Computed values

With r²SCAN+U, we obtain for La2CuMnO6 in C2/m, No. 12 a density of 6.93 g/cc.
Calculations on BaMgO2 in P4/nmm, No. 129 with DFT-r2SCAN yield an E_f of -2.83 eV atom⁻¹.
Calculations on Hf3Pt4 in R-3, No. 148 with DFT-r2SCAN yield a Vzz(Hf) of -7.77 ×10²¹ V/m², an electric field gradient asymmetry η at the hafnium nucleus of 0.44, an absolute value of the nuclear quadrupole coupling constant of hafnium of 633 MHz and a Hf NQR frequency ν_NQR (highest line) of 133 MHz.
With r²SCAN+U, we obtain for CoPd2F9 in C2, No. 5 an effective mass of electrons of 1.70 m_e.